{"formula": "vacuum-separated Hf₀.₅Zr₀.₅O₂ (111) slab containing 6 cation planes and constructed from the non-centrosymmetric orthorhombic structure (space group Pca2_1)", "case": "polar axis c, Hf and Zr in alternate planes, with 1 × (OH⁻ added on the positive face and H⁺ added on the negative face), doped with 1 Ge for Hf per 45 Å² cell, dopants in the outermost cation layer at the polarization's negative face", "xc": "r²SCAN+rVV10", "remark": "not checked against measurements; includes a lasting rearrangement of the host", "ECN_av(Ge)": 4.9, "⟨d_bond⟩ of Ge [Å]": 1.846, "mean net atomic charge of Ge from Bader analysis [e]": 2.46, "average bond vector change in regions remote from the dopants [Å]": 0.00}